r2SCAN+rVV10 run on amorphous SiO2 with 4.1 OH per nm², tris(dimethylamino)silane adsorbed on a full inhibitor layer of (dimethylamino)trimethylsilane (bound by SiMe3(NMe2) + H* → SiC3H9* + C2H7N; 2.8 per nm²), 1.45 nm² cell (remark: one patch of a glass that a learned potential made; the slab has a lower form) finished: d_min(H_molecule–H_inhibitor) = 2.25 Å, Si height of the precursor above the pristine layer's top heavy atom = 1.4 Å, sum of the Bader net atomic charges over the adsorbed molecule = 0.01 e
r2SCAN+rVV10 run on bare TiN(100), (2,4-dimethylpentadienyl)(ethylcyclopentadienyl)ruthenium adsorbed on a full inhibitor layer of acetylacetone (enol) (bound by Hacac → C5H7O2* + ½ H2; 3.4 per nm²), less one molecule per cell,, 1.78 nm² cell (remark: its electronic state is in doubt) finished: d_min(H_molecule–H_inhibitor) = 2.13 Å, Ru height of the precursor above the pristine layer's top heavy atom = 3.4 Å, sum of the Bader net atomic charges over the adsorbed molecule = 0.00 e